DFT results

Within Boltzmann equation in PET-MAD, on a structure that the potential relaxed and DFT didn't, rhombohedral Be1 Mg2 N2 [R3̄m] (temperature: 300, grain: 20) is found to have a direction-averaged κ_L for 20 nm grains at 300 K from the phonon BTE with an MLIP of 11.74 W/(m·K).
orthorhombic Ca2 Co3 N3 Sr1 [Cmmm] was studied in DFT-r2SCAN, where its cell volume per atom equals 15.8 Å³/atom.
orthorhombic InS (carriers: holes) was studied in HSE06 with spin-orbit coupling where it matters, averaged at 300 K, over all directions, where its ⟨m_h*⟩ (HSE06) equals 0.49 m0.
rhombohedral Ge1 Sn1 Te2 [R3m] (temperature: 600, bands: hse06, carriers: electrons, doping: 19) was studied in perturbation theory (r2SCAN), where its clamped-ion permittivity ε_∞ used for AMSET transport calculations equals 32.5.
triclinic B2 Re1 S4 [P1̄] (temperature: 300) was studied in r2SCAN+rVV10, where its average LTC at 300 K excluding isotope scattering, from r2SCAN Boltzmann transport calculations equals 62.04 W/(m·K), its fractional four-phonon contribution to the inverse lifetime of heat-carrying phonons at 300 K from Boltzmann transport theory at the r2SCAN level equals 2.0 % and its phonon MFP at 50% of cumulative κ_L at 300 K from the Boltzmann transport equation with r2SCAN equals 153.4 nm.
Within DD-r2SCANH with spin-orbit coupling, anatase HfO2 [I41/amd] is found to have a computed energy band gap of 7.35 eV. As measured, HfO2 (monoclinic, P21/c) has a band gap of 5.7 eV.
Within r2SCAN+U, triclinic Cr1 Ni1 O3 [P1̄] (remark: the magnetic order is undecided) is found to have a total magnetic moment per atom of 0.00 μ_B/atom.
Within r2SCAN+U, rhombohedral Bi1 Nb1 Ni1 O6 Pb1 [R3] is found to have a modulus of rigidity of 47.7 GPa and a Young's modulus E of 127 GPa.
Within r2SCAN+U, at 300 K with vibrations, orthorhombic Ac2 Cu2 O5 [Pbam] is found to have a r2SCAN+U volume at 300 K including vibrational effects of 13.54 Å³/atom.
rhombohedral As2 Ga2 Si2 Sr1 [R3̄m] was studied in r2SCAN+rVV10, where its total magnetic moment per atom equals 0.00 μ_B/atom.
double perovskite Ba2ScTaO6 [Fm-3m] was studied in DFT-r2SCAN, where its ε_inf equals 4.55, its lowest zone-center optical phonon frequency equals 112 cm^-1, its highest zone-centre vibrational frequency including the LO shift equals 812 cm^-1, its average frequency of the IR-active modes equals 176 cm^-1 and its smallest principal static dielectric constant equals 38.4.
Within r2SCAN+D4, hexagonal S1 Si2 [P6₃/mmc] is found to have a total magnetic moment per atom of 0.00 μ_B/atom.